Computed values

r2SCAN run on LiW2O4 [Fd-3m] finished: average DOS within approximately ±0.4 eV of the Fermi level = 0.381 states/eV per atom
PBE run on MoTaS3Se [P-6m2] (remark: doubtful: the average over energy may be far from the value at the Fermi level itself, and can even change the other way) finished: average DOS within approximately ±0.4 eV of the Fermi level = 0.338 states/eV per atom
PBE+D3(BJ) run on Pt2SSe3 [P-3m1], ordered, space group P-3m1, 25% unlike pairs finished: average DOS within approximately ±0.4 eV of the Fermi level = 0.234 states/eV per atom
LDA run on PbSiCSn [P3m1] finished: average DOS within approximately ±0.4 eV of the Fermi level = 0.366 states/eV per atom
r2SCAN run on BaSr2Nb3O9 [P4/mmm], under biaxial strain of +0.8% in the (110) plane (remark: doubtful) finished: average DOS within approximately ±0.4 eV of the Fermi level = 0.244 states/eV per atom, elastic strain energy = 1.409 meV/atom
r2SCAN run on Rh5B4 [P63/mmc], +2.4% biaxial strain in the (10-10) plane (remark: doubtful) finished: average DOS within approximately ±0.4 eV of the Fermi level = 0.327 states/eV per atom
rev-vdW-DF2 run on Os3NiSb3As5 [Pm], under biaxial strain of -3% in the (001) plane (remark: doubtful) finished: average DOS within approximately ±0.4 eV of the Fermi level = 0.258 states/eV per atom
PBE run on TiTaNiAl9 [Fmm2] finished: average DOS within approximately ±0.4 eV of the Fermi level = 0.492 states/eV per atom